PBE0-D3(BJ)/SMD//B3LYP-D4 run on the aqueous cleavage of the W-N bond of WO2(OH)-NHWO2OH (a cluster model of the oxidised surface of a nitride of W) by HCl, 3 further explicit waters, etchant at 1 mol/L, its parts already together, a path on which the metal first binds the new group (remark: this method missed its lab check; includes the metal's uptake of water; the metal may hold too few waters; forms with a further bridge, which can be much lower, were left out) finished: Gibbs energy change ΔG for forming the prereaction complex from the separated reactants at 25 °C = -29.4 kJ/mol, ΔG of TS1 for W-Cl bond formation at 25 °C with respect to the separate reactants = -7.1 kJ/mol, free energy at 25 °C of the intermediate with the bond unbroken and a new non-aqua ligand on the metal centre, relative to the isolated reactants = -36.7 kJ/mol, free energy of the second transition state (W–N bond breaking) relative to the isolated reactants at 25 °C = -19.0 kJ/mol, product-complex free energy at 25 °C, referenced to the free reactants = -87.4 kJ/mol
binary-encounter-Bethe (BEB) theory on Hartree-Fock orbitals with an ωB97M-V threshold run on gaseous NbCl5(thf), name: pentachloro(tetrahydrofuran)niobium (remark: not checked against measurements) finished: total EI cross section (12 eV) = 0.211 Å², total EI cross section (15 eV) = 2.69 Å², total EI cross section (20 eV) = 9.38 Å², total EI cross section (30 eV) = 19.0 Å², total EI cross section (50 eV) = 27.3 Å², total EI cross section (70 eV) = 29.2 Å²
optB88-vdW//rev-vdW-DF2 run on an adlayer of PtCp on Pt(111), 1.69 nm² cell (remark: not checked against measurements; at best metastable in rev-vdW-DF2; a forced packing, past saturation) finished: E_f per adsorbate at 5.9 nm⁻² (average, referenced to Pt(s), CH₄(g) and H₂(g)) = 6.11 eV
HSE06-D3(BJ)//r²SCAN+rVV10 with a CCSD(T) cluster correction run on β-Si3N4(0001) with 6.0 NH2 and 6.0 NH per nm², etch step (*N)SiF3 + H(g) → *N• + SiHF3(g) (H• breaking the last Si-N back bond, from the Si side; once the site has reacted with 2 HF), 1.50 nm² cell (remark: this method missed its lab check on barriers; a lower path may exist; any barrier to the etchant's arrival is left out; semilocal DFT tends to lower or remove radicals' barriers; the saddle covers only a later part of the step; the saddle covers only part of the step) finished: activation energy of the reverse reaction starting from the adsorbed products = 0.43 eV
r²SCAN ΔSCF run on amorphous InGaZnO4, In atom (neighbours O at 2.05, 2.06, 2.07 and 2.13 Å; nearest metal Ga at 3.17 Å; 2.19 Å from the defect) at an O vacancy (charge +2; the missing O was bonded to 3 In; nearest metals In at 2.1 Å, In at 2.2 Å, In at 2.4 Å, Ga at 3.2 Å and In at 3.3 Å) (remark: not checked against measurements; a learned potential made the glass; without the cell's charged background, about 0.2 eV higher per unit of positive charge) finished: XPS chemical shift ΔEb of the In 3d level relative to its mean in the defect-free film = 0.65 eV
PBEsol on HSE06 geometries run on zinc-blende SiGe (F-43m), Ag on Si's site, an ordered alloy, charge -1, spin 1, about C3v symmetry, nucleus: Ge with 3 Si at 2.36 to 2.39 Å and 1 Ag at 2.50 Å, 2.5 Å from the atom with the most spin, mean of 3 alike (remark: the ground state is unsure; the isotropic part lacks core polarization) finished: isotropic hyperfine coupling A_iso of the ⁷³Ge nucleus = -23.4 MHz, b(⁷³Ge) (hyperfine tensor with A∥ = a + 2b) = -5.27 MHz
r2SCAN run on cubic CoAl (No. 221), in biaxial tension in (100), equal strains in the plane, free along its normal (remark: run without spin, though a magnetic state lies lower at the highest stress; past the first instability in r2SCAN) finished: relative volume change at 18% biaxial strain = 28.9 %, relative volume change at 20% biaxial strain = 32.2 %, relative volume change at 22% biaxial strain = 35.1 %, relative volume change at 24% biaxial strain = 37.9 %
r²SCAN on HSE06 geometries run on 4H-SiC, pair made of a C-on-Si antisite defect and the C self-interstitial, 4H polytype, charge +1, spin 1/2, on the quasi-cubic site of Si, about Cs symmetry, nucleus: Si with 4 C at 1.87 to 1.89 Å, 2.75 Å from the atom with the most spin, mean of 2 alike finished: net unpaired spin inside the atomic Voronoi polyhedron = 0.029 electrons